DFT results

r2SCAN run on vanadium diboride, film, in (10-11) orientation,, approximately 8 Å thick, with Ti on the outermost V sites finished: mean density of states in a window of roughly ±0.2 eV centred on E_F = 0.267 states/eV per atom
HLE17 run on tetragonal ZrTaC2 in No. 129 finished: mean density of states in a window of roughly ±0.2 eV centred on E_F = 0.273 states/eV per atom
r2SCAN run on monoclinic Al6P4AsSb in No. 6 finished: a = 6.892 angstrom, unit-cell parameter b = 3.976 angstrom, c lattice constant = 9.739 angstrom
HSE06 run on monoclinic MgCd7Se6Te2 in No. 5, As substituting for Se (site 2 of 3), 1 out of 18 finished: calculated largest energy gap near the Fermi level = 1.430 eV, calculated HOMO-LUMO gap = 0.000 eV
r2SCAN run on cubic HfRhNiSn in No. 216, neutral Rh antisite on the Hf site, 32-atom simulation cell finished: mean radial shift ⟨Δr⟩ of the defect's first neighbours (negative if inward) = 0.083 angstrom, maximum displacement of a host atom from its unrelaxed position = 0.117 angstrom
r2SCAN run on (100)-oriented tetragonal CaMg5La2 surface in No. 139, film 5.0 angstroms in thickness (remark: doubtful: the cells may differ in a second way, such as a distortion that only some of them made, so their differences needn't come from the stated change) finished: work function Φ = 3.06 eV
HSE06 run on Rb2NiSb2, film, in (100) orientation,, ~7 Å thick, indexed on the ordered crystal's axes finished: ionization potential = 2.95 eV
PBEsol run on hexagonal Zr6Al2P in No. 189, neutral Zr self-interstitial, 27-atom simulation cell, with respect to the elemental phases finished: defect formation energy = 2.25 eV
r2SCAN run on (10-10)-oriented rhombohedral MgCu5 surface in No. 155, film 5.2 angstroms in thickness finished: work function Φ = 4.08 eV
HISS run on orthorhombic SnGeTe2 in No. 63 (remark: doubtful: it includes the strain energy of another functional's geometry) finished: energy relative to the composition-weighted average of GeTe and SnTe in their I4/mmm forms = 10.57 meV/atom
LDA run on (11-20)-oriented trigonal CoCuSnBi surface in No. 156, film 4.1 angstroms in thickness (remark: doubtful) finished: mean density of states in a window of roughly ±0.2 eV centred on E_F = 0.574 states/eV per atom
PBEsol run on ScPdAu4, film, in (010) orientation,, film thickness ~9 Å, plane indexed on the ordered lattice, Ag replacing the outermost Au atoms finished: average nearest-neighbor distance ⟨d_NN⟩ = 2.801 angstrom, distance between the outermost atomic planes = 7.234 angstrom, nearest-neighbour distance from a substitution site to the rest of the slab = 2.798 angstrom
vdW-DF-C09 run on V2IrC in P63/mmc, (11-20) surface, 4.2 Å film finished: mean density of states in a window of roughly ±0.2 eV centred on E_F = 0.947 states/eV per atom
PBEsol run on hexagonal trivanadium tetrasulfide in No. 176, Mn substituting for vanadium, 1 out of 12 (remark: doubtful: it relaxed to a cell whose proportions differ from the given one's by over 8%) finished: mean density of states in a window of roughly ±0.4 eV centred on E_F = 0.579 states/eV per atom, spin polarization near E_F = 2.92 %, M_tot per cell = 1.032 μB, maximum local spin moment = 1.163 μB
PBEsol run on orthorhombic RbKAu2 in No. 38 finished: volume per atom = 33.0 A^3/atom
PBEsol run on trigonal Sr3TaGa2O9 in No. 164, Si substituting for Ga, 1 out of 4 finished: substitution energy E_sub = -4.42 eV
r2SCAN run on monoclinic IrAsTe in No. 14, neutral As antisite on the Te site, 24-atom simulation cell finished: mean radial shift ⟨Δr⟩ of the defect's first neighbours (negative if inward) = -0.082 angstrom, maximum displacement of a host atom from its unrelaxed position = 0.159 angstrom
HSE06 run on orthorhombic titanium monotelluride in No. 62, Br substituting for Te, 1 out of 16 (remark: doubtful: it includes the strain energy of another functional's geometry) finished: substitution energy E_sub = 0.50 eV
optB88-vdW run on monoclinic InHBr in No. 12 finished: calculated E_g (direct) = 2.042 eV
r2SCAN run on (110)-oriented tetragonal Mg3La4Y surface in No. 123, film 5.4 angstroms in thickness finished: γ_surf = 0.80 J m⁻²
r2SCAN+D3(BJ) run on triclinic AuAs2F12 in No. 2, O substituting for F (site 5 of 6), 1 out of 24 finished: substitution energy E_sub = 1.73 eV
r2SCAN run on orthorhombic NbTe3 in No. 63, ultrathin sheet, 2 ML finished: work function Φ = 4.99 eV
PBEsol run on (010)-oriented orthorhombic YTaN2 surface in No. 62, film 8.0 angstroms in thickness finished: γ_surf = 2.24 J m⁻²
HSE03 run on rhombohedral ScGeBiTe4 in No. 160 finished: calculated energy gap = 1.01 eV